Mn3Fe2Pd2Ni3 (P4mm) / PBEsol / elastic constant C13: 169.9 GPa / elastic constant C33: 236.5 GPa / elastic constant C44: 116.4 GPa / largest spin moment on one atom: 3.510 μB / Poisson's ratio (Hill average): 0.319
Ga<sub>4</sub>Mn<sub>2</sub>Y (I4/mmm, tetragonal) / PBEsol / elastic constant C13: 38.85 GPa / elastic constant C33: 238.3 GPa / elastic constant C44: 39.50 GPa / largest spin moment on one atom: 2.325 μB / Poisson's ratio (Hill average): 0.262 / longitudinal speed of sound in a polycrystal: 4.937 km/s
As<sub>4</sub>BeMgSn<sub>2</sub> (I-4, tetragonal) / PBEsol / elastic constant C13: 44.93 GPa / elastic constant C33: 91.62 GPa / elastic constant C44: 38.18 GPa / Poisson's ratio (Hill average): 0.285 / longitudinal speed of sound in a polycrystal: 4.496 km/s / transverse speed of sound in a polycrystal: 2.465 km/s
Ga<sub>2</sub>PoSe<sub>4</sub> (I4/m, tetragonal) / PBEsol / elastic constant C13: 10.95 GPa / elastic constant C33: 80.93 GPa / elastic constant C44: 17.55 GPa / Poisson's ratio (Hill average): 0.151 / longitudinal speed of sound in a polycrystal: 2.852 km/s / transverse speed of sound in a polycrystal: 1.829 km/s
Fe<sub>4</sub>Ir (I4/m, tetragonal) / PBEsol / elastic constant C13: 161.4 GPa / elastic constant C33: 303.7 GPa / elastic constant C44: 146.3 GPa / largest spin moment on one atom: 2.467 μB / Poisson's ratio (Hill average): 0.288 / longitudinal speed of sound in a polycrystal: 5.465 km/s
GeMn<sub>2</sub> (P-62m, hexagonal) / PBEsol / elastic constant C13: 125.3 GPa / elastic constant C33: 165.4 GPa / elastic constant C44: 93.14 GPa / largest spin moment on one atom: 2.986 μB / Poisson's ratio (Hill average): 0.314 / longitudinal speed of sound in a polycrystal: 5.497 km/s
Au<sub>2</sub>MoNi (P4mm, tetragonal) / PBEsol / elastic constant C13: 171.0 GPa / elastic constant C33: 253.0 GPa / elastic constant C44: 64.89 GPa / Poisson's ratio (Hill average): 0.367 / longitudinal speed of sound in a polycrystal: 4.354 km/s / transverse speed of sound in a polycrystal: 1.994 km/s
CrIr<sub>3</sub> (P6<sub>3</sub>/mmc, hexagonal) / PBEsol / elastic constant C13: 196.2 GPa / elastic constant C33: 679.6 GPa / elastic constant C44: 174.3 GPa / largest spin moment on one atom: 0.546 μB / Poisson's ratio (Hill average): 0.257 / longitudinal speed of sound in a polycrystal: 5.660 km/s
CrFe<sub>3</sub>Ir<sub>4</sub> (I4/mmm, tetragonal) / PBEsol (remark: doubtful) / elastic constant C13: 166.4 GPa / elastic constant C33: 415.5 GPa / elastic constant C44: 207.2 GPa / largest spin moment on one atom: 2.156 μB / Poisson's ratio (Hill average): 0.220 / longitudinal speed of sound in a polycrystal: 5.418 km/s
AgAlLaY (P4mm, tetragonal) / PBEsol / elastic constant C13: 55.09 GPa / elastic constant C33: 89.45 GPa / elastic constant C44: 33.64 GPa / Poisson's ratio (Hill average): 0.309 / longitudinal speed of sound in a polycrystal: 3.989 km/s / transverse speed of sound in a polycrystal: 2.098 km/s
CaCu<sub>2</sub>GeSe<sub>4</sub> (I-42m, tetragonal) / PBEsol / elastic constant C13: 51.04 GPa / elastic constant C33: 50.09 GPa / elastic constant C44: 9.15 GPa / Poisson's ratio (Hill average): 0.418 / longitudinal speed of sound in a polycrystal: 3.723 km/s
HgSe<sub>2</sub>Te<sub>4</sub>Zn<sub>5</sub> (P3, trigonal) / PBEsol / elastic constant C13: 30.50 GPa / elastic constant C33: 100.8 GPa / elastic constant C44: 18.45 GPa / Poisson's ratio (Hill average): 0.312
TiTaMo2 (P4mm) / PBEsol / elastic constant C13: 141.7 GPa / elastic constant C33: 288.3 GPa / elastic constant C44: 70.00 GPa / Poisson's ratio (Hill average): 0.328 / longitudinal speed of sound in a polycrystal: 5.335 km/s / transverse speed of sound in a polycrystal: 2.697 km/s
Mg6ZnO7 (I4/mmm) / PBEsol / elastic constant C13: 101.0 GPa / elastic constant C33: 293.2 GPa / elastic constant C44: 134.3 GPa / Poisson's ratio (Hill average): 0.212
RuTe<sub>3</sub>V (R-3, rhombohedral) / PBEsol / elastic constant C13: 65.21 GPa / elastic constant C33: 102.1 GPa / elastic constant C44: 60.61 GPa / highest zone-centre vibration of the computed cell: 238.4 cm⁻¹ / largest spin moment on one atom: 2.010 μB / Poisson's ratio (Hill average): 0.309
O<sub>6</sub>SnTi<sub>2</sub> (P-31m, trigonal) / PBEsol / elastic constant C13: 144.0 GPa / elastic constant C33: 276.1 GPa / elastic constant C44: 123.6 GPa / Poisson's ratio (Hill average): 0.275 / longitudinal speed of sound in a polycrystal: 8.200 km/s / transverse speed of sound in a polycrystal: 4.568 km/s